Pb(C) in 4H-SiC (substitutional site 2b, coordination number 4 with Si ligands, mean bond length at the site 1.88 Å) was studied in DD-RSH-CAM, where its nearest-neighbour distance dNN of Pb (neighbour: Si), charge 0 equals 2.32 Å and its Pb displacement from the ideal lattice site, charge state 0 equals 0.01 Å.